Simulation summary

rhombohedral Li2Ni3SbO8 (R-3m, rhombohedral), (0001) biaxial strain, ε = +3%
functional: PBEsol
electronic density of states near the Fermi level (within about 0.4 eV): 0.410 states/eV per atom
spin polarization near EF: 87.37 %
largest local spin magnetic moment μ_spin: 0.737 Bohr magnetons
ΔE vs. the undeformed cell: 11.64 meV per atom
mean in-plane stress σ∥ (positive = tensile): 6.324 GPa

trigonal TaW2Mo2C5 (P3m1, trigonal), +3% [0001]/[1-100] shear strain
functional: PBEsol
electronic density of states near the Fermi level (within about 0.4 eV): 0.291 states/eV per atom
ΔE vs. the undeformed cell: 7.369 meV per atom
shear stress: 7.481 GPa

monoclinic SnSi5C2Ge4 (Cm, monoclinic), +2.4% strain along the [100] axis, no transverse cell relaxation
functional: LDA
electronic density of states near the Fermi level (within about 0.4 eV): 0.065 states/eV per atom
ΔE vs. the undeformed cell: 5.733 meV per atom
uniaxial stress (+ tensile, − compressive): 4.286 GPa

cubic TaSe2 (Pa-3, cubic)
functional: r²SCAN
electronic density of states near the Fermi level (within about 0.4 eV): 0.941 states/eV per atom

hexagonal Ni2HgSn (P6mm, hexagonal)
functional: PBE
electronic density of states near the Fermi level (within about 0.4 eV): 0.638 states/eV per atom

Ag2Au7Sn2Bi (P3m1)
functional: r²SCAN
electronic density of states near the Fermi level (within about 0.4 eV): 0.256 states/eV per atom

Ti2AlO4 (Fd-3m), at 3 GPa
functional: GFN1-xTB (tight binding)
electronic density of states near the Fermi level (within about 0.4 eV): 1.192 states/eV per atom

lacunar spinel Mo4AlS8 (F-43m, cubic), under 4.5 GPa pressure
functional: r²SCAN
electronic density of states near the Fermi level (within about 0.4 eV): 0.431 states/eV per atom
spin polarization near EF: -27.92 %
largest local spin magnetic moment μ_spin: 0.222 Bohr magnetons

hexagonal HfCrN2 (P-6, hexagonal)
functional: PBEsol
remark: not the ground state; doubtful
electronic density of states near the Fermi level (within about 0.4 eV): 0.438 states/eV per atom

trigonal NbWSn2S8 (P3m1, trigonal), under 6 GPa pressure
functional: r2SCAN+rVV10
remark: doubtful
electronic density of states near the Fermi level (within about 0.4 eV): 0.232 states/eV per atom

HfNbP2 (P-6m2)
functional: PBEsol
electronic density of states near the Fermi level (within about 0.4 eV): 0.430 states/eV per atom

KCo2In9 (P6/mmm), at 1 GPa
functional: PBE
electronic density of states near the Fermi level (within about 0.4 eV): 0.355 states/eV per atom